Calculations on Sn3Si7 (I-4m2) with GGA-PBEsol yield a wavenumber of the lowest-lying optical phonon at the Brillouin zone centre (negative if imaginary) of 29.59 cm^-1.
Calculations on trigonal ordered Ga₂.₅Al₀.₅As₂N (P3m1) with GGA-PBEsol yield a wavenumber of the lowest-lying optical phonon at the Brillouin zone centre (negative if imaginary) of 39.45 cm^-1.
With HSE06, we obtain for LiB (P63/mmc) (on the lattice of IrB) a wavenumber of the lowest-lying optical phonon at the Brillouin zone centre (negative if imaginary) of -524.6 cm^-1.
With GGA-PBEsol, we obtain for Ta4CuGa (I422) a wavenumber of the lowest-lying optical phonon at the Brillouin zone centre (negative if imaginary) of 80.87 cm^-1, a phonon-induced electrical resistivity parallel to the basal plane at 300 K of 70.64 μΩ-cm, a phonon-limited resistivity along the c axis at 300 K of 40.47 μΩ-cm, an electron-phonon interaction constant lambda of 0.450 and an electron mean free path (EMFP) at 300 K of 3.284 nm.
Calculations on SrPtCuZn (R3m) (+1.6% uniaxial strain along [1-100]) with PET-OMat-S (machine-learned potential) yield a wavenumber of the lowest-lying optical phonon at the Brillouin zone centre (negative if imaginary) of 64.30 cm^-1.
With r²SCAN, we obtain for rhombohedral ordered In₀.₂₅Al₀.₇₅As₀.₂₅Sb₀.₇₅ (R3m) (fixed GaAl₃AsSb₃ cell) a wavenumber of the lowest-lying optical phonon at the Brillouin zone centre (negative if imaginary) of 30.95 cm^-1.
With r²SCAN, we obtain for trigonal BiVBaO₆ (P312) a wavenumber of the lowest-lying optical phonon at the Brillouin zone centre (negative if imaginary) of -69.07 cm^-1, an orientationally averaged electronic relative permittivity ε_r,∞ of 5.223 and a long-wavelength index of refraction (isotropic average) of 2.285.
Experimentally, unstrained NbN (cubic, Fm-3m) has a resistivity of 58 μΩ cm. Experimentally, unstrained NbN (phase not stated) has a resistivity of 78 μΩ cm and an electron–phonon coupling constant of 0.95 (femtosecond pump-probe reflectivity). Calculations on delta′-NbN (P63/mmc) (+1.6% uniaxial strain along [0001]) with r²SCAN yield a wavenumber of the lowest-lying optical phonon at the Brillouin zone centre (negative if imaginary) of 174.2 cm^-1, a phonon-induced electrical resistivity parallel to the basal plane at 300 K of 22.49 μΩ-cm, a phonon-limited resistivity along the c axis at 300 K of 17.61 μΩ-cm, an electron-phonon interaction constant lambda of 0.176 and an electron mean free path (EMFP) at 300 K of 15.25 nm.
With GGA-PBEsol, we obtain for tetragonal TaW₂B₂ (P4/mbm) a wavenumber of the lowest-lying optical phonon at the Brillouin zone centre (negative if imaginary) of 97.32 cm^-1, a phonon-induced electrical resistivity parallel to the basal plane at 300 K of 27.15 μΩ-cm, a phonon-limited resistivity along the c axis at 300 K of 43.57 μΩ-cm, an electron-phonon interaction constant lambda of 0.867 and an electron mean free path (EMFP) at 300 K of 3.681 nm.
Calculations on Ba2AuAs (Fm-3m) with PET-OMat-S (machine-learned potential) yield a wavenumber of the lowest-lying optical phonon at the Brillouin zone centre (negative if imaginary) of 52.34 cm^-1.
Calculations on As4Se3Te3 (Cm) (-1% biaxial strain in the (100) plane) with rVV10 yield a wavenumber of the lowest-lying optical phonon at the Brillouin zone centre (negative if imaginary) of 22.25 cm^-1.
With r²SCAN, we obtain for triclinic Ga₂MgTe₃Se (P1) a wavenumber of the lowest-lying optical phonon at the Brillouin zone centre (negative if imaginary) of 60.55 cm^-1, an orientationally averaged electronic relative permittivity ε_r,∞ of 7.201 and a long-wavelength index of refraction (isotropic average) of 2.683.
With MACE-MPA-0 (machine-learned potential), we obtain for orthorhombic PdP₂O₆ (Pmna) (-1.5% axial strain in the [100] direction) a wavenumber of the lowest-lying optical phonon at the Brillouin zone centre (negative if imaginary) of 46.29 cm^-1.
With HISS, we obtain for Ti3BC3 (P4/mmm) a wavenumber of the lowest-lying optical phonon at the Brillouin zone centre (negative if imaginary) of 216.4 cm^-1.
Calculations on epsilon-FeSi-type nickel monosilicide with vdW-DF2 yield a wavenumber of the lowest-lying optical phonon at the Brillouin zone centre (negative if imaginary) of 89.47 cm^-1.
Calculations on monoclinic ordered PbZr₀.₅Ti₀.₅O₃ (Cm) (-1.5% (010) biaxial strain) with r²SCAN yield a wavenumber of the lowest-lying optical phonon at the Brillouin zone centre (negative if imaginary) of 29.43 cm^-1.